Simulation summary

| Crystal | Symmetry | System | Theory | Calculated lowest direct band-gap energy E_dir [eV] |
|---|---|---|---|---|
| SnGeSb2Te5 | Cm | (010) surface, 12.2 Å film | PBE | 0.431 |
| BaAg2SnSe4(001) surface | I222 | 4.3 Å thick layer | PBE | 1.595 |